Computed values

- In2NAs (Pmn21), (100) surface, 5.8 Å film: r²SCAN surface energy σ 0.62 J/m²
- B1 PbSe, neutral F interstitial (F_i), 32-atom cell, Se-rich growth conditions: WC (remark: doubtful: it includes the strain energy of another functional's geometry) E_f -1.86 eV
- α-TiCl3 (R-3), two-dimensional crystal, 1L: rev-vdW-DF2 work function Φ 5.36 eV
- HfO2 (Pbca), (001) surface, 15.2 Å film: r²SCAN computed smallest valence-to-conduction band gap at the same k-point 4.270 eV [measured: bulk HfO2 (phase not stated): smallest direct gap = 5.9 eV]
- WHf3O8 (Cmmm): GGA-PBE (remark: doubtful) DOS within ~0.4 eV of EF 0.522 states/eV per atom
- AgCuSn (I4/mmm), (001) surface, 12.8 Å film: GGA-PBEsol work function Φ 4.28 eV
- WHfN2 (P-6m2), (11-20)-oriented surface, 5.8 Å slab: GGA-PBEsol mean nearest-neighbor separation 2.079 Å, film thickness t from the outermost nuclear positions 4.503 Å, shortest nearest-neighbor distance 1.994 Å
- In2Al4TeSe3S2, two-dimensional crystal: GGA-PBEsol average in-plane Young's modulus of the sheet 61.60 N/m
- ordered Cd0.5Hg0.5Se (P3m1), (11-20)-oriented surface, 6.5 Å slab: PET-OMat-S (machine-learned potential) surface energy σ 0.18 J/m²
- Al5Ni4Co (P4/m), (110)-oriented surface, 18.3 Å slab: MACE-MPA-0 (machine-learned potential) surface energy σ 2.19 J/m²
- SnIn3Cu4 (Pmm2): PET-OMat-S (machine-learned potential) mean atomic volume 18.3 Å³/atom
- MoTi (Cmmm), (010)-oriented surface, 11.6 Å slab: DFT-LDA (remark: doubtful: it includes the strain energy of another functional's geometry) surface energy σ 2.49 J/m²
- GeAs, sheet: r2SCAN+rVV10 valence band maximum below the vacuum level 5.52 eV
- GaAl2As3 (P3m1), (11-20)-oriented surface, 8.0 Å slab: GGA-PBE (remark: doubtful: it includes the strain energy of another functional's geometry) surface energy σ 0.65 J/m²
- Sr2FeO3Cl (P4/nmm): GGA-PBEsol (remark: not the ground state) total magnetic moment per atom 0.62 μB per atom
- ordered NiGe0.5Si0.5 (P2_1/m): r²SCAN DOS within ~0.2 eV of EF 0.291 states/eV per atom